Simulation summary

alpha-OSn | GGA-PBEsol (remark: doubtful: it includes the strain energy of another functional's geometry) | energy of formation: -1.3 eV per atom [experimental value: formation enthalpy -286.2 kJ/mol (298 K)]